At the r2SCAN+rVV10 level, Pca2₁ ZrO2 with 6.25% Er on cation sites, compensated by vacancies on 1.56% of O sites ((111) film, biaxial strain ε = +2%, one quasi-random cation arrangement in a Zr30Er2O63 cell) (remark: not checked against measurements) shows a mean static relative permittivity at constant strain of 29.1, a static relative permittivity ε_r along the film normal at constant strain of 28.1, an average high-frequency dielectric constant ε_∞ of 4.96, a static dielectric tensor component ε_11 at fixed strain, with 1 along the long axis a of 22.3, a low-frequency dielectric constant along [010], clamped cell of 30.0 and a static dielectric constant along the polar c axis at fixed strain of 35.0.